We ran r²SCAN shifted to the HSE06 gap on wurtz-stannite CdAg2GeS4 and found that its long-wavelength refractive index is 2.44, its electronic part of the relative permittivity (ε_el) is 5.95, its real refractive index (589 nm) is 2.70, its optical birefringence (λ → ∞) is 0.075, its Δn(589 nm) is 0.205 and its lowest photon energy with direct absorption coefficient α_dir ≥ 1 μm⁻¹ is 1.94 eV.
We ran r2SCAN on Ti3MoMn in Cmcm and found that its ρλ along the worst axis is 26.2 ×10⁻¹⁶ Ω m².
We ran r²SCAN+U on NpAcO4 in C2/c and found that its Ac 6d orbital occupancy per atom is 1.0, its occupied Ac 6d band centre relative to the VBM is -3.45 eV, its Ac 5f orbital occupancy per atom is 0.4, its occupied Ac 5f band centre relative to the VBM is -2.74 eV, its Np 6d orbital occupancy per atom is 1.5 and its occupied Np 6d band centre relative to the VBM is -3.90 eV.
When CuCo2Hf in P4/mmm is calculated with r2SCAN, the mean interband ε″ (800–2500 nm) is 25.
We ran r2SCAN on CaCuMg14O16 in Pmmm and found that its a-axis hole effective mass is 1.5 mₑ, its c-axis hole effective mass is 7.9 mₑ and its m_h* along b is 21 mₑ.
When In6AgCa in P4/mmm is calculated with r2SCAN, the ħω_p (intraband, unscreened) is 5.11 eV, the unscreened plasma energy (minimum over polarisation directions) is 4.70 eV, the lowest volume plasmon energy E_p is 10.95 eV, the plasmonic quality factor −ε_1/ε_2 at 633 nm is 0.42, the opaque-surface solar absorptance α_sol is 29 % and the luminous transmittance T_lum for a 10 nm thin film is 14 %.
When Ni4Hf3Sb2As2 in I-42m is calculated with r2SCAN, the incompressibility is 126 GPa.
When Zr2Mg2Sc in I4/mmm is calculated with r2SCAN, the reflectance dip wavelength is 410 nm and the reflectance at the dip is 54 %.
When Y2Rh5Ge2Bi in P4/mbm is calculated with r2SCAN, the Re ε_r at 633 nm wavelength is 2.7 and the imaginary part of the dielectric function at 633 nm is 15.
We ran r2SCAN on Sr2Cu3Ge5 in Ibam and found that its average Bader charge of Sr is 1.38 e, its average Bader charge of Cu is -0.21 e and its average Bader charge of Ge is -0.42 e.
We ran r2SCAN on Ru2K3RbO8 in P-3m1 and found that its hole effective mass in the ab plane is 13 mₑ and its c-axis hole effective mass is 42 mₑ.
When GaSr3Sb3 in Cmce is calculated with r²SCAN+rVV10, the c-axis hole effective mass is 0.32 mₑ, the m_h* along b is 0.51 mₑ and the a-axis hole effective mass is 0.82 mₑ.
We ran r2SCAN on Ca4GeSb in P4/mmm and found that its absolute value of the nuclear quadrupole coupling constant of germanium is 3.76 MHz, its highest-frequency Ge NQR line is 0.626 MHz, its principal component of the electric field gradient at the antimony site is 0.40 ×10²¹ V/m², its Sb quadrupolar asymmetry parameter η_Q is 0.00, its absolute value of the nuclear quadrupole coupling constant of antimony is 5.24 MHz and its highest-frequency Sb NQR line is 1.57 MHz.
We ran r2SCAN on Zr2NiPd in Amm2 and found that its mean interband ε″ (800–2500 nm) is 44.
We ran r2SCAN on diyttrium carbide in P-3m1 and found that its mean Y spin moment together with the spin it induces in its surroundings is 0.19 μB.
When C20H38N2O8 in P-1 is calculated with r²SCAN+rVV10, the E_form is -0.31 eV atom⁻¹.